r2SCAN+rVV10 predicts that C18H12Br2F4N2 in #2 has an electron DOS effective mass of 4.7 m_e, a conduction-band effective DOS at 300 K of 2.5e+20 cm^-3, an energy separation to the next conduction band of 0.46 eV, a hole effective mass of 2.9 m_e, a hole DOS mass m_dh of 5.4 m_e and a hole effective density of states (Nv) at 300 K of 3.2e+20 cm^-3.
r2SCAN + SOC predicts that La2YScSe6 in P21/c has a VB spin splitting of 0.00 meV, a spin-splitting coefficient α_VB of 0.00 eV Å, a conduction band spin-splitting energy of 0.00 meV and a conduction-band spin-splitting coefficient α of 0.00 eV Å.
DFT-HSE06 gives Ca4CePa3N8 in #166 a computed energy gap of 0.00 eV.
DFT-HSE06 gives Na2PSeS2 in #12 a computed direct band gap of 3.84 eV and a computed E_g (with SOC) of 3.53 eV.